* Si$_{2}$* → 2 Si* on Mo(321): harmonic transition-state theory on RPBE//rev-vdW-DF2 (remark: an adsorbate's atoms are at most weakly bonded to each other) log10 of the forward rate constant in s⁻¹ at 200 °C 8.8, log10 of the forward rate constant in s⁻¹ at 300 °C 9.5, log10 of the forward rate constant in s⁻¹ at 400 °C 9.9